Simulation summary

compound; case; method; remark; ΔE_seg (bulk Ir substitutional reference, negative = exothermic segregation) [eV]
Cl impurity at the Sigma 11 (113) symmetric tilt boundary about [1-10] in fcc Ir; substituting on the most open Ir site, one solute atom per 0.86 nm²; r2SCAN; this method missed its lab check; -0.85